| compound | symmetry | system | method | result |
|---|---|---|---|---|
| trigonal Ir3 Si2 | P-3m1, #164 | (11-20) facet, 4.0 Å thick film | HSE12 | D(E) averaged from about 0.2 eV below to about 0.2 eV above E_F 0.312 states/eV per atom |
| hexagonal Mo1 N4 W1 Zn2 | P-6m2, #187 | (11-20) facet, 4.3 Å thick film | DFT-PBEsol | work function φ 4.16 eV |
| orthorhombic B2 Co3 Ni1 | Fmm2, #42 | - | DFT-r2SCAN | D(E) averaged from about 0.4 eV below to about 0.4 eV above E_F 0.731 states/eV per atom; spin polarization near the Fermi level -59.01 %; largest atomic spin magnetic moment 1.379 Bohr magnetons |
| FeZn2Al6 | P31m | Mg substituting for Zn, 1 in 12 | DFT-HSE06 | D(E) averaged from about 0.4 eV below to about 0.4 eV above E_F 0.312 states/eV per atom |
| trigonal Ge3 Si4 Sn5 | P3m1, #156 | Sb-on-Sn substitution (Sb_Sn) (site 4 of 5), dopant: Sb, 20% | DFT-PBEsol | calculated gap between the highest occupied and lowest unoccupied levels 0.000 eV |
| tetragonal Nb1 Sn8 Ta3 | P422, #89 | - | DFT-r2SCAN | enthalpy of formation 0.01 eV per atom |
| orthorhombic Cs2 S4 Zn3 | Ibam, #72 | Ga-on-Zn substitution (Ga_Zn) (site 2 of 2), 1 out of 12 | DFT-r2SCAN | unit-cell edge length a 5.899 angstrom; cell length b 11.31 angstrom; cell parameter along the c axis 14.05 angstrom; average distance from the impurity site to the 4 nearest atoms 2.515 angstrom; volumetric strain based on volume per atom 1.166 % |
| tetragonal Ge1 Mn1 Sc1 | I4/mmm, #139 | (001) facet, 13.4 Å thick film | PBEsol+SOC | D(E) averaged from about 0.2 eV below to about 0.2 eV above E_F 0.790 states/eV per atom; largest atomic spin magnetic moment 1.778 Bohr magnetons; magnitude of the largest atomic orbital magnetic moment 0.016 Bohr magnetons |